FrAt (Pm-3m), (110) surface, 9.9 Å film by hybrid DFT (HSE06) → conduction band minimum below the vacuum level 2.0 eV
Ta2RuN3 (P-62m), (10-10) surface, 17.7 Å film by hybrid DFT (HSE06) → calculated electronic band gap 0.0 eV